First-principles data

the gas-phase dissociative electron attachment e⁻ + WO2Me2 → WO2Me⁻ + CH3 | B2GP-PLYP-D3(BJ)//ωB97X-D3(BJ) (remark: not checked against measurements) | 0 K thermochemical limit for the reaction: 1.70 eV
GaEt3 adsorbed on Si0.5Ge0.5(100)-(2×1), with one H on each dimer atom, molecularly adsorbed at 0.82 per nm² | RPBE-D3//r²SCAN+rVV10 (remark: not checked against measurements; one random arrangement of the alloy) | electronic adsorption energy ΔE_ads, exothermic negative: -0.57 eV
gaseous TaCl3(NH2)⁺, singlet, cation of: amidotrichlorotantalum | ωB97X-D3(BJ) | Hirshfeld atomic charge of Ta: 0.81 e | minimum Hirshfeld charge on a single Cl atom: 0.01 e | maximum Hirshfeld atomic charge q_max(Cl): 0.04 e | Hirshfeld charge on the NH2 ligand: 0.10 e
decomposition of adsorbed Rh(CH₂CHCH₂)(CO) to adsorbed Rh(CH₂CHCH₂) and adsorbed CO on the Rh(111) surface | RPBE//rev-vdW-DF2 (remark: this method puts whole depositions too far uphill) | energy of reaction with all species adsorbed separately: 0.06 eV
amorphous HfO2 with 6.7 OH per nm², reaction O-H* + Hf(NMe2)4 → O-Hf(NMe2)3* + HNMe2 (Hf(NMe2)4 = tetrakis(dimethylamido)hafnium) at a full inhibitor layer of acetylacetone (enol) (bound by Hacac + OH* → C5H7O2* + H2O; 3.3 per nm²), 1.19 nm² cell, gas at 10 Pa | transition-state theory on optB88-vdW//r²SCAN+rVV10 (remark: not checked against measurements; a surface atom is drawn up, over an unknown barrier; from a constrained structure, not a true saddle; one patch of a glass that a learned potential made; the top may be a constrained point on the way into the layer; the true top may be higher; with estimated vibrations) | log10 of the net turnover frequency in s⁻¹ at 150 °C, neglecting competing reactions: -19.4 | log10 of the net turnover frequency in s⁻¹ at 250 °C, neglecting competing reactions: -16.7 | log10 of the net turnover frequency in s⁻¹ at 350 °C, neglecting competing reactions: -14.9
the gas-phase abstraction WBr5 + CH3 → WBr4 + CH3Br | PW6B95-D3(BJ)//ωB97X-D3(BJ) (remark: the same calculation in ωB97M-V missed its lab check on activation energies; strong spin-orbit coupling is left out) | 298 K activation enthalpy for the triplet channel measured from the separated-reactant asymptote: -9.4 kJ mol⁻¹
bare (100) face of TiN, C atom (in C4F5; bonded to 2 C, and to Ti of the surface) of reacted hexafluorobutadiene (split into C4F5 (on Ti) and F (on Ti)), θ = 0.86 nm⁻² | RPBE ΔSCF on r²SCAN+rVV10 geometries (remark: not checked against measurements; other products may be lower) | core-level C 1s binding-energy shift (relative to C bonded to 2 C and F in gaseous C4F6, after adding the adsorbate-free surface's work function): -7.17 eV
Si(001)-2x1:Cl, reaction SiH4(g) + Cl* → H* + SiH3Cl(g) (exchange with a surface group; the two bonds swap partners) at a surface Si atom, 2.36 nm² surface cell | transition-state theory on HSE06-D3(BJ)//r²SCAN+rVV10 (remark: not checked against measurements) | lg(r/s⁻¹) per free surface site, gas → TS, 1 Torr, 400 °C: -7.7 | lg(r/s⁻¹) per free surface site, gas → TS, 1 Torr, 600 °C: -5.2 | lg(r/s⁻¹) per free surface site, gas → TS, 1 Torr, 800 °C: -3.6 | lg(r/s⁻¹) per free surface site, gas → TS, 1 Torr, 1000 °C: -2.5
dimer-reconstructed Ge(100)-(2×1) surface with each dimer atom capped by one Cl, etch step (*Ge)GeCl3 + *Ge-Cl → *Ge-*Ge + GeCl4(g), where the two that stay were already bonded before the step (GeCl4 leaving, with a neighbour's Cl; once the site has reacted with 2 Cl2), 1.28 nm² surface cell | rev-vdW-DF2//r²SCAN+rVV10 (remark: not checked against measurements; includes the strain of a crowded layer) | energy of reaction to the adsorbed products, desorption energy not included: -0.37 eV
ZnEt2 adsorbed on β-Si3N4(0001) with 6.0 F and 6.0 NH per nm², molecularly adsorbed at 0.67 per nm² | r²SCAN+rVV10 | closest-contact distance between adsorbate Zn and surface F atoms not bonded to each other: 2.85 Å
Ni2Si (Pnma), interstitial H | r²SCAN + defect scattering theory (remark: not checked against measurements) | Tr(Δρ0)/(3c) (c → 0): 1.30 μΩ cm per at.% | dρ_0,a/dc (c → 0): 1.19 μΩ cm per at.% | Δρ0,b/c in the dilute limit: 1.11 μΩ cm per at.% | Δρ0,c per at.% in the dilute limit: 1.60 μΩ cm per at.%
H-transfer step from adsorbed HCO to the Mo(110) surface, HCO* → CO* + H* | RPBE//rev-vdW-DF2 (remark: not checked against measurements) | energy of reaction with all species adsorbed separately: -0.27 eV